Computed values

formula, space group, system, theory, remark, theoretical band gap [eV], experimental value
layered hexagonal AlN (0001), -, thickness t = 10.5 Å, DFT (LDA), -, 3.32, "bulk AlN (2H, P63mc): band gap 6.2 eV (direct)"
Ir (111), -, thickness t = 8.9 Å, DFT-PBE, -, 0.00, "bulk Ir (fcc, Fm-3m): band gap 0 eV (a metal, no gap)"
Bi3SbTe6, Cm, -, PBE+D3(BJ), doubtful: the gap is so narrow that the bands may be crossed or inverted, 0.14, -
α-quartz BeF2, -, -, GLLB-SC, -, 14.74, -